{"formula": "Na₂TiMoO₆", "sg": "#5", "case": "element: Li", "xc": "derived from the filling of voids (a learned potential's choice of filling)", "theoretical specific capacity for lithium insertion [mAh/g]": 92}
{"formula": "V₂Al₅Ge", "sg": "#123", "case": "hydrogen at an interstitial site", "xc": "r²SCAN", "H binding energy (one added atom) [eV]": -0.77, "effective volume of one added hydrogen atom [Å^3]": 2.5, "change in total magnetic moment of the cell on adding one H atom [μ_B]": 0.00}